Simulation summary

We ran DFT (r2SCAN) on the (20$\bar{1}$) surface plane of monoclinic Fe$_{3}$Sn$_{4}$ in C2/m, No. 12 (remark: on (20−1), C next to Fe, O to Sn) and found that its barrier to splitting adsorbed CO2 in r2SCAN is 1.53 eV, its barrier to splitting gaseous CO2 in r2SCAN is 1.45 eV and its transition-state energy for splitting CO2 in r2SCAN is 1.45 eV.